Computed values

ZnSi7P2 [I-4m2] by r2SCAN → calculated density 2.73 g/cm^3, energy above the lowest-energy combination of other phases 36 meV per atom, E_coh 4.22 eV per atom
RhCu3H [C2/m] by r2SCAN → calculated density 9.50 g/cm^3, energy above the lowest-energy combination of other phases 27 meV per atom, E_coh 3.88 eV per atom, DOS at EF 0.37 per eV per atom